Calculated properties

r2SCAN+U+rVV10 gives Rb2KWCl8 (P-1) a nearest neighbours (W–Cl) of 2.30 Å, a nearest neighbours (K–Cl) of 2.95 Å and a nearest neighbours (Rb–Cl) of 3.13 Å.
r2SCAN+rVV10 shifted to the HSE06 gap predicts that NaSr2Cd2Sb3 (Pnma) has a refractive index at 589 nm (along a) of 4.23, a refractive index at 589 nm (along b) of 4.09 and a refractive index at 589 nm (along c) of 4.16.
DFT-HSE06 gives Rb2LiCaBr5 (Cmc21) a theoretical band gap of 5.59 eV.
r2SCAN + spin-orbit coupling gives Ba2YVO6 (Fm-3m) a valence spin splitting of 0.00 meV, a valence spin splitting coefficient α of 0.00 eV Å, a conduction spin splitting of 0.00 meV and a conduction spin splitting coefficient α of 0.00 eV Å.
DFT-r2SCAN gives Mg2Pt4Si3 (Cmce) a plasma frequency of 4.68 eV, a rms Fermi velocity of 6.31 ×10⁵ m/s, a resistivity times mean free path of 15.4 ×10⁻¹⁶ Ω m², a lowest plasma frequency of 4.09 eV, a highest plasma frequency of 5.40 eV and a resistivity times mean free path along best axis of 12.3 ×10⁻¹⁶ Ω m².
r2SCAN+U gives ScGeMoO6 (P42nm) an energy of formation of -2.48 eV/atom.
DFT-r2SCAN predicts that AgMgPt2O6 (Cmmm) has a mean Bader basin volume (Ag) of 16.0 Å³, a mean Bader basin volume (Mg) of 5.2 Å³, a mean Bader basin volume (Pt) of 13.4 Å³ and a mean Bader basin volume (O) of 11.2 Å³.
DFT-r2SCAN predicts that AlB2-type chromium diboride has a reflectance (450 nm) of 49 %, a reflectance (550 nm) of 52 %, a reflectance (633 nm) of 55 % and a reflectance (650 nm) of 55 %.
r2SCAN + spin-orbit coupling gives LiBaBiS3 (Pnma) a valence spin splitting of 0.00 meV, a valence spin splitting coefficient α of 0.00 eV Å, a conduction spin splitting of 0.00 meV and a conduction spin splitting coefficient α of 0.00 eV Å.
r2SCAN+U predicts that LiInNpBr6 (P-31c) has a net moment of 0.00 μB/atom.
DFT-r2SCAN gives YNi3Si3 (I4/mmm) a reflectance (450 nm) of 40 %, a reflectance (550 nm) of 43 %, a reflectance (633 nm) of 44 % and a reflectance (650 nm) of 44 %.
DFT-r2SCAN gives YGe2TaO8 (I-4m2) an electrons per atom (filled shells, Y 4d) of 1.1, a band centre from the valence band top (filled shells, Y 4d) of -2.60 eV, an electrons per atom (filled shells, Ge 4s) of 0.5, a band centre from the valence band top (filled shells, Ge 4s) of -6.80 eV, an electrons per atom (filled shells, Ge 4p) of 0.9 and a band centre from the valence band top (filled shells, Ge 4p) of -3.82 eV.
r2SCAN+rVV10 predicts that LiTlPb2I6 (R3) has a nearest neighbours (Li–I) of 3.01 Å, a nearest neighbours (Pb–I) of 3.17 Å and a nearest neighbours (Tl–I) of 3.36 Å.
DFT-r2SCAN gives Ni2CuZn8 (C2/m) an interband ε2 (3 eV) of 13 and an interband ε2 (5 eV) of 6.3.
r2SCAN+U gives LaNbVO6 (C2) a theoretical least direct gap of 1.46 eV.
DFT-r2SCAN predicts that YRhCuSi2 (I-4m2) has a reflectance (450 nm) of 37 %, a reflectance (550 nm) of 47 %, a reflectance (633 nm) of 54 % and a reflectance (650 nm) of 56 %.
r2SCAN+rVV10 predicts that C9H9NO2 (P-1) has a nearest neighbours (H–N) of 1.01 Å, a nearest neighbours (C–H) of 1.08 Å, a nearest neighbours (C–O) of 1.23 Å and a nearest neighbours (C–C) of 1.38 Å.
DFT-r2SCAN predicts that Sr3WN3 (Cmcm) has a mean Bader basin volume (Sr) of 19.0 Å³, a mean Bader basin volume (W) of 23.2 Å³ and a mean Bader basin volume (N) of 18.9 Å³.
GW (G0W0 from r2SCAN) predicts that Ca2Zr3O8 (C2/m) has a theoretical least direct gap of 6.25 eV, a quasiparticle weight at valence top of 0.77, a quasiparticle weight at conduction bottom of 0.82, a theoretical band gap with spin-orbit coupling of 6.15 eV and a theoretical least direct gap with spin-orbit coupling of 6.25 eV.
r2SCAN+rVV10 shifted to the HSE06 gap predicts that C15H20N2O3 (Cc) has an onset of direct absorption at 1 per μm of 4.55 eV, a theoretical onset above band gap of 0.01 eV, an onset of direct absorption at 10 per μm of 4.58 eV, a direct absorption at 589 nm of 0.00 per μm and an efficiency of an ideal solar cell 0.5 μm thick by direct absorption of 0.0 %.
r2SCAN+U predicts that K2TlUCl6 (C2/m) has a mean Bader charge (K) of 0.89 e, a mean Bader charge (Tl) of 0.76 e, a mean Bader charge (U) of 2.13 e and a mean Bader charge (Cl) of -0.78 e.
r2SCAN shifted to the HSE06 gap + spin-orbit coupling predicts that BaAu2O2 (I41/amd) has a refractive index at long wavelengths of 2.45, an electronic permittivity of 5.99, a refractive index at 589 nm of 2.66, a birefringence at long wavelengths of 0.006, a birefringence at 589 nm of 0.034 and an onset of direct absorption at 1 per μm of 2.43 eV.
r2SCAN+U gives Sr4FeIrO8 (Cmmm) an electrons per atom (filled shells, Fe 3d) of 5.7, a band centre from the Fermi level (filled shells, Fe 3d) of -6.26 eV, an electrons per atom (filled shells, Ir 5d) of 6.3, a band centre from the Fermi level (filled shells, Ir 5d) of -4.80 eV, an electrons per atom (filled shells, O 2p) of 5.2 and a band centre from the Fermi level (filled shells, O 2p) of -3.32 eV.
DFT-r2SCAN predicts that TiV4Ru5 (P4/mmm) has a bulk modulus of 243 GPa.